Calculations on a sheet of InGaS2 with r2SCAN+D4 (remark: doubtful) yield an ionization potential of 6.83 eV. Calculations on Hg4TeSSe2 in #156 (1 + 1 superlattice) with Stillinger-Weber (force field) yield a bulk elastic modulus of 51 GPa. With PET-OMat-S (machine-learned potential), we obtain for Th2Sn3Bi3 in R-3m (1 + 1 superlattice) a shear modulus (VRH average) of 17.46 GPa, a polycrystalline Young's modulus (Hill) of 47.85 GPa, a Poisson's ratio (Hill) of 0.370, a polycrystalline P-wave velocity of 2.862 km s⁻¹, an aggregate shear-wave velocity VS of 1.301 km s⁻¹ and a Debye temperature derived from elastic moduli of 141.9 K. With r2SCAN+rVV10, we obtain for LaYNi2C4 in #25 (1 + 1 superlattice) a cell volume per atom of 12.9 Å^3/atom. Calculations on Ag5CuInSn in #25 (1 + 1 superlattice) with rSCAN (remark: doubtful: it includes the strain energy of another functional's geometry) yield an E_form of 0.02 eV per atom. Calculations on Cs2Ta2Se3S3 in P3m1 (1 + 1 superlattice) with rSCAN (remark: doubtful: it includes the strain energy of another functional's geometry) yield an E_form of -1.26 eV per atom. Calculations on LuScPBi in #10 (1 + 1 superlattice) with DFT-PBE yield a cell volume per atom of 24.1 Å^3/atom. Calculations on Zr2GeSiS2 in #115 with DFT-r2SCAN (remark: doubtful: it includes the strain energy of another functional's geometry) yield an E_form of -1.35 eV per atom. With DFT-PBEsol, we obtain for FeCoPt2Pd2Ni2 in #47 (2 + 2 superlattice) a magnetization M of 1.04 μ_B/atom. With DFT-r2SCAN, we obtain for Al2AsP in #160 (1 + 1 superlattice) a cell volume per atom of 21.6 Å^3/atom. With rev-vdW-DF2, we obtain for a sheet of WSeTe (two layers, turned 180°, Te over a hollow) (remark: doubtful) an electron affinity (EA) of 4.64 eV. With HSE06@PBE, we obtain for a sheet of GaS (two layers, parallel, S over Ga) a theoretical energy gap of 2.82 eV.